1. CaPb2O2Br2 (C2/m), atoms: as cut: G0W0 from r2SCAN computed G₀W₀ quasiparticle band gap 3.90 eV
2. TaSbO4 (Pbcn): G0W0 from r2SCAN computed G₀W₀ quasiparticle band gap 3.67 eV [measured: TaSbO4 (phase not stated): band gap = 3.7 eV (powder)]